Calculated properties

When an isolated pair of neutral Ni and Hg atoms (lowest electronic state found, relative to the separate atoms) is calculated with scalar-relativistic r2SCAN (remark: not checked against measurements), the interaction energy ΔE_int at 2.4 Å is -0.461 eV.
We ran scalar-relativistic CCSD(T) on the Co–Pb pair (neutral atoms, isolated) (state: lowest found, energy reference: free atoms) (remark: not checked against measurements; lacks spin-orbit coupling, which matters here) and found that its interaction energy ΔE_int at 1 Å is 191.1 eV, its interaction energy ΔE_int at 1.1 Å is 123.3 eV, its interaction energy ΔE_int at 1.2 Å is 79.67 eV, its interaction energy ΔE_int at 1.4 Å is 32.70 eV, its interaction energy ΔE_int at 1.5 Å is 20.66 eV and its interaction energy ΔE_int at 1.6 Å is 13.08 eV.
When the Be–Zn pair (neutral atoms, isolated) (state: lowest found, energy reference: free atoms) is calculated with scalar-relativistic MP2 (remark: not checked against measurements; less sure, as one determinant describes the pair poorly), the interaction energy ΔE_int at 2.2 Å is 0.703 eV.
When the Na–S pair (neutral atoms, isolated) (state: lowest found, energy reference: free atoms) is calculated with scalar-relativistic Hartree-Fock (remark: not checked against measurements), the interaction energy ΔE_int at 0.9 Å is 64.61 eV, the interaction energy ΔE_int at 1 Å is 43.23 eV, the interaction energy ΔE_int at 1.1 Å is 30.11 eV, the interaction energy ΔE_int at 1.2 Å is 21.60 eV, the interaction energy ΔE_int at 1.3 Å is 15.65 eV and the interaction energy ΔE_int at 1.4 Å is 11.13 eV.
We ran scalar-relativistic r2SCAN on an isolated pair of neutral Ru and Re atoms (lowest electronic state found, relative to the separate atoms) (remark: not checked against measurements) and found that its interaction energy ΔE_int at 0.8 Å is 652.4 eV, its interaction energy ΔE_int at 0.9 Å is 382.2 eV and its interaction energy ΔE_int at 1 Å is 226.6 eV.
We ran scalar-relativistic Hartree-Fock on the Rb–Ta pair (neutral atoms, isolated) (state: lowest found, energy reference: free atoms) (remark: not checked against measurements; lacks spin-orbit coupling, which matters here) and found that its interaction energy ΔE_int at 1.1 Å is 152.8 eV, its interaction energy ΔE_int at 1.2 Å is 102.7 eV, its interaction energy ΔE_int at 1.3 Å is 69.56 eV, its interaction energy ΔE_int at 1.4 Å is 47.84 eV, its interaction energy ΔE_int at 1.5 Å is 33.27 eV and its interaction energy ΔE_int at 1.6 Å is 23.33 eV.
When the Fe–W pair (neutral atoms, isolated) (state: lowest found, energy reference: free atoms) is calculated with scalar-relativistic MP2 (remark: not checked against measurements; lacks spin-orbit coupling, which matters here; less sure, as one determinant describes the pair poorly), the interaction energy ΔE_int at 1.1 Å is 65.74 eV.
When the Al–I pair (neutral atoms, isolated) (state: lowest found, energy reference: free atoms) is calculated with scalar-relativistic PBE0 (remark: not checked against measurements), the interaction energy ΔE_int at 2 Å is -1.339 eV and the interaction energy ΔE_int at 2.2 Å is -3.141 eV.
We ran scalar-relativistic LDA on the H–Mo pair (neutral atoms, isolated) (state: lowest found, energy reference: free atoms) (remark: not checked against measurements) and found that its interaction energy ΔE_int at 0.05 Å is 8004.5 eV, its interaction energy ΔE_int at 0.07 Å is 5010.5 eV, its interaction energy ΔE_int at 0.1 Å is 2933.4 eV, its interaction energy ΔE_int at 0.125 Å is 2035.7 eV, its interaction energy ΔE_int at 0.15 Å is 1477.6 eV and its interaction energy ΔE_int at 0.2 Å is 860.8 eV.
We ran scalar-relativistic Hartree-Fock on the Cu–Hg pair (neutral atoms, isolated) (state: lowest found, energy reference: free atoms) (remark: not checked against measurements) and found that its interaction energy ΔE_int at 2.4 Å is 0.647 eV.
When the Cd–Ba pair (neutral atoms, isolated) (state: lowest found, energy reference: free atoms) is calculated with scalar-relativistic r2SCAN (remark: not checked against measurements), the interaction energy ΔE_int at 1.4 Å is 56.97 eV, the interaction energy ΔE_int at 1.5 Å is 39.58 eV, the interaction energy ΔE_int at 1.6 Å is 27.80 eV, the interaction energy ΔE_int at 1.8 Å is 14.06 eV, the interaction energy ΔE_int at 2 Å is 7.315 eV and the interaction energy ΔE_int at 2.2 Å is 3.870 eV.
When the Ne–Ta pair (neutral atoms, isolated) (state: lowest found, energy reference: free atoms) is calculated with scalar-relativistic PBE0 (remark: not checked against measurements; lacks spin-orbit coupling, which matters here), the interaction energy ΔE_int at 2.4 Å is 0.351 eV, the interaction energy ΔE_int at 2.6 Å is 0.213 eV, the interaction energy ΔE_int at 2.8 Å is 0.127 eV and the interaction energy ΔE_int at 3 Å is 0.072 eV.
We ran scalar-relativistic r2SCAN on the Ca–Fe pair (neutral atoms, isolated) (state: lowest found, energy reference: free atoms) (remark: not checked against measurements) and found that its interaction energy ΔE_int at 1.1 Å is 35.85 eV, its interaction energy ΔE_int at 1.2 Å is 21.62 eV, its interaction energy ΔE_int at 1.3 Å is 12.80 eV, its interaction energy ΔE_int at 1.4 Å is 7.323 eV, its interaction energy ΔE_int at 1.5 Å is 3.912 eV and its interaction energy ΔE_int at 1.6 Å is 2.016 eV.
When the B–Sn pair (neutral atoms, isolated) (state: lowest found, energy reference: free atoms) is calculated with scalar-relativistic PBE0 (remark: not checked against measurements), the interaction energy ΔE_int at 0.125 Å is 11356.6 eV, the interaction energy ΔE_int at 0.15 Å is 8277.5 eV, the interaction energy ΔE_int at 0.2 Å is 4880.0 eV, the interaction energy ΔE_int at 0.25 Å is 3071.2 eV, the interaction energy ΔE_int at 0.3 Å is 2018.3 eV and the interaction energy ΔE_int at 0.35 Å is 1386.1 eV.
When an isolated pair of neutral O and Ag atoms (lowest electronic state found, relative to the separate atoms) is calculated with scalar-relativistic ωB97M-V (remark: not checked against measurements), the interaction energy ΔE_int at 0.5 Å is 759.8 eV, the interaction energy ΔE_int at 0.6 Å is 412.8 eV, the interaction energy ΔE_int at 0.7 Å is 232.5 eV, the interaction energy ΔE_int at 0.8 Å is 136.6 eV, the interaction energy ΔE_int at 0.9 Å is 82.53 eV and the interaction energy ΔE_int at 1 Å is 50.25 eV.
We ran scalar-relativistic CCSD(T) on an isolated pair of neutral H and B atoms (lowest electronic state found, relative to the separate atoms) (remark: not checked against measurements) and found that its interaction energy ΔE_int at 0.25 Å is 112.4 eV, its interaction energy ΔE_int at 0.3 Å is 80.48 eV, its interaction energy ΔE_int at 0.35 Å is 58.57 eV, its interaction energy ΔE_int at 0.4 Å is 42.82 eV, its interaction energy ΔE_int at 0.45 Å is 31.22 eV and its interaction energy ΔE_int at 0.5 Å is 22.56 eV.
We ran scalar-relativistic Hartree-Fock on an isolated pair of neutral Ni and Rh atoms (lowest electronic state found, relative to the separate atoms) (remark: not checked against measurements) and found that its interaction energy ΔE_int at 1.3 Å is 32.81 eV, its interaction energy ΔE_int at 1.4 Å is 22.18 eV, its interaction energy ΔE_int at 1.5 Å is 14.92 eV, its interaction energy ΔE_int at 1.6 Å is 10.26 eV, its interaction energy ΔE_int at 1.8 Å is 4.783 eV and its interaction energy ΔE_int at 2 Å is 2.214 eV.
We ran scalar-relativistic Hartree-Fock on the Y–I pair (neutral atoms, isolated) (state: lowest found, energy reference: free atoms) (remark: not checked against measurements) and found that its interaction energy ΔE_int at 0.35 Å is 8179.1 eV, its interaction energy ΔE_int at 0.4 Å is 5613.9 eV, its interaction energy ΔE_int at 0.45 Å is 4015.0 eV, its interaction energy ΔE_int at 0.5 Å is 2982.1 eV, its interaction energy ΔE_int at 0.6 Å is 1740.0 eV and its interaction energy ΔE_int at 0.7 Å is 1033.9 eV.
We ran scalar-relativistic CCSD(T) on the Mg–Ca pair (neutral atoms, isolated) (state: lowest found, energy reference: free atoms) (remark: not checked against measurements; less sure, as one determinant describes the pair poorly) and found that its interaction energy ΔE_int at 1.4 Å is 18.98 eV, its interaction energy ΔE_int at 1.5 Å is 14.21 eV, its interaction energy ΔE_int at 1.6 Å is 11.01 eV, its interaction energy ΔE_int at 1.8 Å is 7.209 eV, its interaction energy ΔE_int at 2.4 Å is 2.285 eV and its interaction energy ΔE_int at 2.6 Å is 1.383 eV.
We ran scalar-relativistic Hartree-Fock on the Be–Mn pair (neutral atoms, isolated) (state: lowest found, energy reference: free atoms) (remark: not checked against measurements) and found that its interaction energy ΔE_int at 1.4 Å is 7.159 eV, its interaction energy ΔE_int at 1.5 Å is 5.622 eV, its interaction energy ΔE_int at 1.6 Å is 4.460 eV, its interaction energy ΔE_int at 1.8 Å is 2.796 eV, its interaction energy ΔE_int at 2 Å is 1.479 eV and its interaction energy ΔE_int at 2.2 Å is 0.830 eV.
When an isolated pair of neutral Kr and Rb atoms (lowest electronic state found, relative to the separate atoms) is calculated with scalar-relativistic MP2 (remark: not checked against measurements), the interaction energy ΔE_int at 0.3 Å is 8503.3 eV, the interaction energy ΔE_int at 0.35 Å is 5760.0 eV, the interaction energy ΔE_int at 0.4 Å is 3988.3 eV, the interaction energy ΔE_int at 0.45 Å is 2872.2 eV, the interaction energy ΔE_int at 0.5 Å is 2148.4 eV and the interaction energy ΔE_int at 0.6 Å is 1166.8 eV.
We ran scalar-relativistic LDA on an isolated pair of neutral Ne and Hg atoms (lowest electronic state found, relative to the separate atoms) (remark: not checked against measurements) and found that its interaction energy ΔE_int at 2 Å is 1.546 eV, its interaction energy ΔE_int at 2.2 Å is 0.666 eV, its interaction energy ΔE_int at 2.4 Å is 0.263 eV, its interaction energy ΔE_int at 2.6 Å is 0.081 eV, its interaction energy ΔE_int at 2.8 Å is 0.003 eV and its interaction energy ΔE_int at 3 Å is -0.025 eV.
When the Ar–Bi pair (neutral atoms, isolated) (state: lowest found, energy reference: free atoms) is calculated with scalar-relativistic PBE0 (remark: not checked against measurements), the interaction energy ΔE_int at 0.3 Å is 8649.8 eV, the interaction energy ΔE_int at 0.35 Å is 5845.1 eV, the interaction energy ΔE_int at 0.4 Å is 4061.3 eV, the interaction energy ΔE_int at 0.45 Å is 2894.1 eV, the interaction energy ΔE_int at 0.5 Å is 2121.2 eV and the interaction energy ΔE_int at 0.6 Å is 1219.7 eV.
We ran scalar-relativistic Hartree-Fock on the Se–Re pair (neutral atoms, isolated) (state: lowest found, energy reference: free atoms) (remark: not checked against measurements) and found that its interaction energy ΔE_int at 0.8 Å is 521.8 eV and its interaction energy ΔE_int at 0.9 Å is 323.4 eV.